Calculations on CH3C(CH2)C(CH3)CHO adsorbed on Ru(10-15) with r2SCAN+rVV10//rev-vdW-DF2 (remark: the same calculation in rev-vdW-DF2 missed its lab check) yield a ΔE_form with CH4, H2O and H2 gases as the energy reference of 3.38 eV.

With r2SCAN+rVV10//rev-vdW-DF2, we obtain for SiCl2I(ads) on hex. MoSi2(10-11) (Si-term.) (remark: the same calculation in rev-vdW-DF2 missed its lab check; the surface itself rearranges; some starts fell apart, so it may be short-lived) a reaction energy of formation from gaseous HCl, SiH4, HI and H2 of -3.50 eV.

Calculations on interstitial O in amorphous Ga-Zn oxide (Ga:Zn = 2:1) (at a site where it rests at charge 0 as a peroxide ion, with O bonded to Ga at 1.89 Å, Zn at 2.10 Å, and O bonded to Ga at 1.95 Å, Zn at 2.16 Å, Zn at 2.22 Å, Fermi level at the conduction band minimum, against ½O2) with HISS (remark: a learned potential made the glass; not checked against measurements, and a related check on crystals missed; one site in one model; includes a lasting rearrangement of the glass) yield an energy of formation for charge state 0 of 1.03 eV and an energy of formation for charge state -2 of -3.10 eV.

With HSE06, we obtain for molecular N2 at an interstitial site in a-Ga-Zn-O (Ga:Zn atomic ratio 5:1) (at a site beside a void where it rests at charge 0 as an N2 molecule, with N bonded to no metal, and N bonded to no metal, Fermi level at the conduction band minimum, against N2 gas) (remark: a learned potential made the glass; not checked against measurements; without dispersion; one site in one model) an energy of formation for charge state 0 of 1.52 eV.

With RPBE//rev-vdW-DF2, we obtain for CH3CHCH(ads) on Si-terminated TiSi2(111), C54 phase (remark: the same calculation in rev-vdW-DF2 missed its lab check) a formation energy with CH4(g) and H2(g) as reference states of 3.38 eV.

With HSE06, we obtain for self-trapped holes (a peroxide at charge +2) in amorphous InGaZnO4 (cooled at 3 K/ps) (on atoms within a few Å of an O site at the top of the valence band, originally bonded to Ga at 1.84 Å, Ga at 1.90 Å, Zn at 1.97 Å, In at 2.22 Å, Fermi level at the conduction band minimum, against the perfect film) (remark: a learned potential made the glass; not checked against measurements, and a related check on crystals missed; one site in one model) an energy of formation for charge state +2 of 3.47 eV.

Calculations on an interstitial O2 molecule in amorphous In-Ga-Zn oxide (In:Ga:Zn = 3:1:1) (at a site beside a void where it rests at charge 0 as a triplet O2 molecule, with O bonded to no metal, and O bonded to no metal, Fermi level at the conduction band minimum, against O2 gas) with HSE06 (relaxed in HSE06) (remark: a learned potential made the glass; not checked against measurements, and a related check on crystals missed; without dispersion; one site in one model; includes a lasting rearrangement of the glass) yield an energy of formation for charge state 0 of 0.75 eV and an energy of formation for charge state -1 of 0.44 eV.

With RPBE//rev-vdW-DF2, we obtain for Al bearing 2 CH3CH(CH2)CH3 ligands, adsorbed on the mixed Al–Ni-terminated (110) facet of NiAl (remark: the same calculation in rev-vdW-DF2 missed its lab check) a ΔEf (vs. Al(s), CH4(g), H2(g)) of 6.09 eV.

Calculations on Ir(PF3)2 on the silicon-terminated IrSi(011) surface, Miller index referred to axes b < a < c with RPBE//rev-vdW-DF2 (remark: the same calculation in rev-vdW-DF2 missed its lab check) yield a formation energy w.r.t. Ir(s) + HF(g) + PH3(g) + H2(g) of -3.82 eV.

With r2SCAN+rVV10//rev-vdW-DF2, we obtain for CH3C(CH3)N adsorbed on Ni/Si-terminated NiSi(111) (remark: the same calculation in rev-vdW-DF2 missed its lab check) a ΔE_form with CH4, NH3 and H2 gases as the energy reference of 1.79 eV.

Calculations on interstitial H near the interface of monoclinic ZrO2(001) on amorphous SiO2 (6.3 Å into the amorphous SiO2 from interface 1, bonded to 1 O at charge +1, bonded to 1 Si at charge -1, Fermi level at the VBM of monoclinic ZrO2, against H2 molecules) with HISS (remark: one site in one model; its depth differs with its charge; not checked against measurements) yield a formation energy for a defect charge of -1 of 6.42 eV.

Calculations on an O vacancy filled by one H in amorphous In-Ga-Zn oxide, In:Ga:Zn atomic ratio 2:3:1 (mean over sites, Fermi level at the conduction band minimum, against ½O2 and ½H2) with DD-PBE0 (remark: a learned potential made the glass; not checked against measurements) yield an energy of formation for charge state +1 of 3.73 eV.

Calculations on one H2O molecule incorporated in a-Ga2O3 (intact or as two OH groups) (at a site beside a void where it rests at charge 0 as two hydroxyls, with O bonded to Ga at 1.93 Å, Ga at 2.07 Å, Ga at 2.23 Å, and O bonded to Ga at 1.98 Å, Ga at 2.05 Å, Fermi level at the conduction band minimum, against water vapour) with HISS (remark: a learned potential made the glass; not checked against measurements, and a related check on crystals missed; without dispersion; one site in one model) yield an energy of formation for charge state 0 of -0.76 eV.

With r2SCAN, we obtain for an interstitial O2 molecule in amorphous In-Ga-Zn oxide (In:Ga:Zn = 3:1:2) (mean over sites beside voids, Fermi level at the conduction band minimum, against O2 gas) (remark: a learned potential made the glass; not checked against measurements, and a related check on crystals missed; without dispersion) an energy of formation for charge state 0 of 0.81 eV, an energy of formation for charge state -1 of 0.41 eV and an energy of formation for charge state -2 of 0.29 eV.

Calculations on Ru(CO)2/RuAl(100) (Al-terminated) with rev-vdW-DF2 (remark: this method missed its lab check) yield a formation energy w.r.t. Ru(s) + CH4(g) + H2O(g) + H2(g) of 2.45 eV.

Calculations on CH3CCHC(CH)O adsorbed on Mo(321) with RPBE//rev-vdW-DF2 (remark: the same calculation in rev-vdW-DF2 missed its lab check) yield a ΔE_form with CH4, H2O and H2 gases as the energy reference of 5.42 eV.